Calculated properties

Co2 O16 P5 (P2/c, no. 13) / r2SCAN / ΔHf -1.98 eV/atom
Ge1 O24 Si5 Zn12 (P1, no. 1) / r²SCANh / ΔHf -2.21 eV/atom
Cu2 S3 Si1 Te1 Zn1 (P1, no. 1) / HSE06+D3 / ΔHf -0.54 eV/atom
Gd2NCl2 (P-3m1) / r²SCAN+rVV10 / ΔHf -2.25 eV/atom
Al1 Hf1 Mo1 (Amm2, no. 38) / r2SCAN / ΔHf -0.36 eV/atom
Al2 Ga2 Mn3 (C2/m, no. 12) / r2SCAN / ΔHf -0.23 eV/atom
As3 Co3 Ni1 S5 (R3, no. 146) / r2SCAN / ΔHf -0.42 eV/atom
Fe3Al2Ge (P-3m1), no spin / r²SCAN+rVV10 / ΔHf -0.04 eV/atom
Cu1 Ga1 Hg1 Te3 (Cm, no. 8) / r²SCAN+rVV10 / ΔHf -0.26 eV/atom
B2 LaMg (Pm-3m) / r²SCAN+rVV10 / ΔHf -0.12 eV/atom [observed: formation enthalpy = -4.3 kcal/mol, or -0.0932 eV/atom (298 K)]
C1 Re1 V2 (P6₃/mmc, no. 194) / r2SCAN / ΔHf -0.40 eV/atom
orthorhombic GdTiO₃ / HSE06 / ΔHf -3.37 eV/atom